Calculated properties

crystal  space group  system  functional  remark  result
Cr$_8$Al  I4/mmm, tetragonal  uniaxial strain ε = -1% along [001]  GGA-PBEsol  -  volume per atom 11.4 A^3/atom
BiSbSe$_3$  P$\bar{1}$, triclinic  -  MACE-MPA-0 (machine-learned potential)  -  ΔE$_f$ -0.33 eV per atom
monoclinic CaTiP₂O₈  C2/m, #12  +1.2% (100) biaxial strain  HSE  -  calculated energy gap 4.07 eV
Fe$_5$Si  P$\bar{3}$m1, trigonal  biaxial ε$_∥$ = -1%, (0001) plane  PBEsol+SOC  -  net magnetization 1.55 Bohr magnetons per atom
OsO$_2$F$_4$  P6$_1$, hexagonal  biaxial ε$_∥$ = +0.5%, (0001) plane  r2SCAN+rVV10+SOC  doubtful  m$_e$* 6.30 m_0
C$_4$H$_{10}$N$_4$O$_2$  P$\bar{1}$, triclinic  at p = 4 GPa  rVV10  doubtful: the cell isn't fully relaxed  m$_e$* 1.68 m_0
Ag$_3$AsO$_4$ (silver arsenate)  P$\bar{4}$3n, cubic  biaxial ε$_∥$ = -3%, (001) plane  rSCAN  -  density of states within about 0.4 eV of the Fermi energy 0.243 states/eV per atom
PtFeCo6  Cmmm  -  HSE  -  net magnetization 2.00 Bohr magnetons per atom
Cu$_3$Co  Immm, orthorhombic  -  N12  -  calculated energy gap 0.00 eV
Mo$_4$SiC$_2$P  P$\bar{6}$m2, hexagonal  -  GGA-PBEsol  -  volume per atom 12.5 A^3/atom
CaZrSiGeO7  P1  -2.4% biaxial strain in the (001) plane, other dimensions held  r²SCAN  -  calculated energy gap 5.39 eV
C$_{10}$H$_{20}$N$_6$NiO$_8$S$_2$  P$\bar{1}$, triclinic  at p = 0.5 GPa  r2SCAN+D3(BJ)  without LO-TO splitting  highest optical phonon frequency at Γ 3345 cm-1